Simulation summary

* bixbyite In2O3 (Ia-3), Hf on In's site, C2-symmetric In site, charge +1, no free-carrier scattering, 1e20 defects/cm³: HSE06 (partly with r2SCAN force constants) + T-matrix and Boltzmann transport (remark: the same calculation in r2SCAN missed its lab check on dopants that give free carriers; the defect's scattering is probably a little low) reduction in lattice thermal conductivity at room temperature 4.0 %, 1/κ_defective − 1/κ_pristine at room temperature 3.3 m K/kW